Simulation summary

1. Sn2Rb2O3 (R-3m), (0001) slab: vdW-DF-cx ionization energy 2.81 eV
2. MgH2F4 (R-3), (02-21) slab: r2SCAN+rVV10 ionization energy 9.96 eV
3. AlW (P4/nmm): PBE net magnetic moment μ 0.00 μB/atom
4. Sr3Ca2Ti2O11 (C2/m): r2SCAN cell volume per atom 13.2 Å^3/atom